First-principles data

Calculations on a C atom (in C3H10HfNO2; bonded to 3 H and N) of the adsorbed product of the step O-Hf(NEtMe)2(OH)* + H2O → O-Hf(NEtMe)(OH)2* + HNEtMe (earlier: Hf(NEtMe)4 binds at O-H and loses NEtMe as HNEtMe, then H2O replaces the grafted group's NEtMe with OH, releasing HNEtMe) on hydroxylated α-cristobalite SiO₂(101) (single silanols, 4.9 OH/nm²) (adsorption density 0.61 nm⁻²) with r2SCAN+rVV10 (remark: the product may have lower forms) yield a r(C-H) of 1.10 Å, a r(C-N) of 1.46 Å and a vertical position with respect to the top non-H surface atom prior to adsorption of 2.7 Å.